* Fe2SSe (P21/m), sheet, 2 layers: r2SCAN+rVV10 (remark: doubtful) density of states N(E) averaged over approximately EF ± 0.2 eV 0.578 states/eV per atom
* ZrVSi (P4/nmm, No. 129): AM05 density of states N(E) averaged over approximately EF ± 0.2 eV 0.500 states/eV per atom
* LaAuAl3 (I4mm, No. 107): GGA-PBE density of states N(E) averaged over approximately EF ± 0.2 eV 0.255 states/eV per atom
* TiMoAl6 (010) surface (C2/m, No. 12), 7.6 Å thick layer: LDA density of states N(E) averaged over approximately EF ± 0.2 eV 0.663 states/eV per atom
* breithauptite (NiSb) (P63/mmc): GGA-PBE density of states N(E) averaged over approximately EF ± 0.2 eV 0.542 states/eV per atom, average vF 5.927 10⁵ m/s
* NbTiO4 (010) surface (Cmmm, No. 65), 6.8 Å thick layer: GGA-PBE density of states N(E) averaged over approximately EF ± 0.2 eV 0.705 states/eV per atom
* CrB-type CaSi (Cmcm), (001) surface, 5.8 Å film: GGA-PBEsol density of states N(E) averaged over approximately EF ± 0.2 eV 1.089 states/eV per atom
* RuPdSi4 (R-3m), (11-20) surface, 6.1 Å film: GGA-PBE density of states N(E) averaged over approximately EF ± 0.2 eV 0.451 states/eV per atom
* InAl3 (110) surface (Pmmm, No. 47), 9.6 Å thick layer: GGA-PBEsol (remark: doubtful) density of states N(E) averaged over approximately EF ± 0.2 eV 0.338 states/eV per atom
* Ti2CoAl3 (110) surface (P4mm, No. 99), 6.1 Å thick layer: r²SCAN density of states N(E) averaged over approximately EF ± 0.2 eV 0.961 states/eV per atom
* ZrAs2 (zirconium diarsenide) (Pnma, No. 62), (001) surface plane, 18.2 Å thick layer: GGA-PBE (remark: doubtful) density of states N(E) averaged over approximately EF ± 0.2 eV 0.095 states/eV per atom
* V2RuFe (110) surface (P4/mmm, No. 123), 8.3 Å thick layer: GGA-PBEsol density of states N(E) averaged over approximately EF ± 0.2 eV 1.106 states/eV per atom, spin polarisation in the vicinity of the Fermi level 21.92 %, largest on-site spin moment 1.193 Bohr magnetons